DFT results

Task: estimate the rev-vdW-DF2 result for the reaction OH* → H* + O* on Ru/Si-terminated CsCl-type RuSi(110) precovered with 13.4 O per nm² (slab area 0.97 × 10⁻¹⁴ cm² per cell) (remark: the layer has a lower arrangement that the search missed; the barrier may be too high, as the path starts above the reactants' lowest state; the surface itself rearranges; counts from the reactant's rearranged layer; the top may be too high, as its layer is in a higher form than the reactant's; may include a further rebuilding of the surface).
Answer: O–H distance in the transition state, breaking bond 1.54 Å, magnitude of the TS imaginary frequency with the slab atoms held fixed 502 1/cm, net atomic Bader charges summed over the adsorbate in the transition state -1.12 e and change in forward activation energy on including zero-point energy -0.16 eV

Task: estimate the rev-vdW-DF2 result for the surface reaction HCOOH_ads → HCOO_ads + H_ads on Rh(111) with 3.0 × 10¹⁴ cm⁻² of preadsorbed CH2CHCH2 (slab area 1.01 × 10⁻¹⁴ cm² per cell).
Answer: O–H distance in the transition state, breaking bond 1.39 Å, magnitude of the TS imaginary frequency with the slab atoms held fixed 897 1/cm, net atomic Bader charges summed over the adsorbate in the transition state -0.37 e and change in forward activation energy on including zero-point energy -0.18 eV